We ran r²SCAN+rVV10 on a substrate-free HfO2 film with a thickness of 6 cation layers, cut parallel to the (111) plane of the polar Pca21 crystal (polar axis along c, clean surfaces) (remark: not checked against measurements) and found that its ⟨dM–O⟩ for μ_2-O at the positive polar surface is 2.04 Å, its average q_Bader of O bound to 2 cations (P+ face) is -1.31 e, its ⟨dM–O⟩ for μ_3-O at the positive polar surface is 2.14 Å, its average q_Bader of O bound to 3 cations (P+ face) is -1.34 e, its ⟨dM–O⟩ for μ_4-O at the positive polar surface is 2.17 Å and its average q_Bader of O bound to 4 cations (P+ face) is -1.34 e.
When a substrate-free ZrO2 film with a thickness of 2 cation layers, cut parallel to the (001) plane of the polar Pca21 crystal (polar axis [001], (1×2) surface cell of 53 Å², 1 O²⁻ per cell transferred from the P− to the P+ surface, signs refer to the as-cut polarization) is calculated with r²SCAN+rVV10 (remark: not checked against measurements; the film left that phase as it relaxed, and what it became depends on the search), the mean bond distance from O to its 2 nearest-neighbor cations at the surface the polarization points away from is 1.97 Å, the mean QTAIM charge of O coordinated by 2 cations at the negative-polarization surface is -1.24 e, the mean bond distance from O to its 3 nearest-neighbor cations at the surface the polarization points away from is 2.13 Å, the mean QTAIM charge of O coordinated by 3 cations at the negative-polarization surface is -1.31 e, the mean bond distance from O to its 4 nearest-neighbor cations at the surface the polarization points away from is 2.18 Å and the mean QTAIM charge of O coordinated by 4 cations at the negative-polarization surface is -1.35 e.
We ran r²SCAN+rVV10 on a vacuum-separated Hf0.5Zr0.5O2 (111) slab containing 5 cation layers and constructed from the monoclinic structure (space group P21/c) (Hf planes alternating with Zr planes, H2O coverage: 1 per 49 Å² cell on each face) (remark: not checked against measurements; sensitive to the arrangement of H) and found that its ⟨M–O⟩ bond length of 2-coordinated O at the higher-vacuum-level termination is 2.02 Å, its average Bader charge of O bonded to 2 cations at the surface with the higher vacuum level is -1.29 e, its ⟨M–O⟩ bond length of 3-coordinated O at the higher-vacuum-level termination is 2.14 Å, its average Bader charge of O bonded to 3 cations at the surface with the higher vacuum level is -1.33 e, its ⟨M–O⟩ bond length of 4-coordinated O at the higher-vacuum-level termination is 2.20 Å and its average Bader charge of O bonded to 4 cations at the surface with the higher vacuum level is -1.35 e.